When amorphous Si0.457C0.543:H (30 at.% H, ρ = 2.002 g/cm³) is calculated with r²SCAN+rVV10 (remark: a learned potential made the glass), the specific heat capacity in the harmonic approximation at 100 K is 0.198 J g⁻¹ K⁻¹, the specific heat capacity in the harmonic approximation at 150 K is 0.380 J g⁻¹ K⁻¹, the specific heat capacity in the harmonic approximation at 200 K is 0.560 J g⁻¹ K⁻¹, the specific heat capacity in the harmonic approximation at 250 K is 0.726 J g⁻¹ K⁻¹, the specific heat capacity in the harmonic approximation at 300 K is 0.869 J g⁻¹ K⁻¹ and the specific heat capacity in the harmonic approximation at 400 K is 1.09 J g⁻¹ K⁻¹.
When amorphous La38Ti33Hf29 oxide is calculated with r²SCAN+rVV10 (remark: a learned potential made the glass), the specific heat capacity in the harmonic approximation at 100 K is 0.159 J g⁻¹ K⁻¹, the specific heat capacity in the harmonic approximation at 150 K is 0.235 J g⁻¹ K⁻¹, the specific heat capacity in the harmonic approximation at 200 K is 0.292 J g⁻¹ K⁻¹, the specific heat capacity in the harmonic approximation at 250 K is 0.334 J g⁻¹ K⁻¹, the specific heat capacity in the harmonic approximation at 300 K is 0.364 J g⁻¹ K⁻¹ and the specific heat capacity in the harmonic approximation at 400 K is 0.402 J g⁻¹ K⁻¹.
We ran r²SCAN+rVV10 on amorphous Ga–Ge–Se (20 at.% Ga, 44 at.% Ge and 36 at.% Se) (remark: a learned potential made the glass) and found that its specific heat capacity in the harmonic approximation at 500 K is 0.329 J g⁻¹ K⁻¹ and its specific heat capacity in the harmonic approximation at 600 K is 0.331 J g⁻¹ K⁻¹.
We ran r²SCAN+rVV10 on amorphous Si0.455C0.545:H (23 at.% H, ρ = 2.383 g/cm³) (remark: a learned potential made the glass) and found that its specific heat capacity in the harmonic approximation at 500 K is 1.17 J g⁻¹ K⁻¹ and its specific heat capacity in the harmonic approximation at 600 K is 1.26 J g⁻¹ K⁻¹.
When amorphous Sb–Te (29 at.% Sb and 71 at.% Te) is calculated with r²SCAN+rVV10 (remark: a learned potential made the glass), the specific heat capacity in the harmonic approximation at 500 K is 0.197 J g⁻¹ K⁻¹ and the specific heat capacity in the harmonic approximation at 600 K is 0.197 J g⁻¹ K⁻¹.
We ran r²SCAN+rVV10 on amorphous Si60La21B19 oxide (remark: a learned potential made the glass) and found that its specific heat capacity in the harmonic approximation at 500 K is 0.723 J g⁻¹ K⁻¹ and its specific heat capacity in the harmonic approximation at 600 K is 0.767 J g⁻¹ K⁻¹.
When amorphous tin gallium indium oxide (Sn0.39Ga0.37In0.24O1.695) is calculated with r²SCAN+rVV10 (remark: a learned potential made the glass), the specific heat capacity in the harmonic approximation at 500 K is 0.473 J g⁻¹ K⁻¹ and the specific heat capacity in the harmonic approximation at 600 K is 0.489 J g⁻¹ K⁻¹.
We ran r²SCAN+rVV10 on amorphous Sr0.5Zr0.5Ox (remark: a learned potential made the glass) and found that its specific heat capacity in the harmonic approximation at 500 K is 0.505 J g⁻¹ K⁻¹ and its specific heat capacity in the harmonic approximation at 600 K is 0.517 J g⁻¹ K⁻¹.